First-principles data

## MgZr3Pt2PdIn2 in Cm
r2SCAN results
a-axis lattice constant: 7.407 Å
cell length b: 13.16 Å
c-axis length: 3.556 Å

## Fr2TlRhF6 in Fm-3m, Pb_{Tl}, sublattice concentration 1/4
r2SCAN results
a-axis lattice constant: 9.259 Å
average distance from the dopant site to its 6 nearest neighbors: 2.497 Å
ΔV_atom/V_atom: -1.593 %

## MnFeNi6 in P4/mmm
PBEsol results
a-axis lattice constant: 3.500 Å
c-axis length: 7.007 Å

## SrPtGa in P-6m2
r2SCAN results
a-axis lattice constant: 4.313 Å
c-axis length: 4.522 Å

## Sr2HfSnO6 in P21/c, Zr_{Hf}, sublattice concentration 1/4
r2SCAN results
a-axis lattice constant: 5.749 Å
cell length b: 5.767 Å
c-axis length: 9.957 Å
average distance from the dopant site to its 6 nearest neighbors: 2.086 Å
ΔV_atom/V_atom: 0.236 %

## K3HWOS4 in Pmn21, Ta_{W}, sublattice concentration 1/4
r2SCAN results
a-axis lattice constant: 9.629 Å
cell length b: 6.424 Å
c-axis length: 8.138 Å
mean nearest-neighbor distance d_NN of the dopant site: 1.782 Å
ΔV_atom/V_atom: 0.326 %

## Sc4As3Se in Pm-3m
r2SCAN results
a-axis lattice constant: 5.466 Å
mass per unit volume: 4.918 g/cm^3
⟨d_NN⟩: 2.733 Å
mean separation ⟨d⟩ between arsenic and its 6 closest neighbors: 2.733 Å

## In5AlN4As2 in P3m1
r2SCAN results
a-axis lattice constant: 3.667 Å
c-axis length: 18.87 Å

## Ca2B2SiO7 in P-421m, Cl substituting for O (next to 2 B), 1 in 28
r2SCAN results
a-axis lattice constant: 7.232 Å
c-axis length: 4.896 Å
average distance from the dopant site to its 2 nearest neighbors: 2.057 Å
ΔV_atom/V_atom: 5.559 %

## MoS2Cl3 in P21/c
r2SCAN+D3(BJ) results
a-axis lattice constant: 6.174 Å
cell length b: 7.226 Å
c-axis length: 13.31 Å

## LaYIrZn in F-43m, Ba_{La}, sublattice concentration 1/8
PBEsol results
a-axis lattice constant: 7.074 Å
average distance from the dopant site to its 8 nearest neighbors: 3.175 Å
ΔV_atom/V_atom: 0.807 %

## Y3Ag2Ga in P4/mmm
r2SCAN results
a-axis lattice constant: 3.599 Å
c-axis length: 10.87 Å
mass per unit volume: 6.512 g/cm^3
⟨d_NN⟩: 3.116 Å
mean separation ⟨d⟩ between gallium and its 8 closest neighbors: 3.096 Å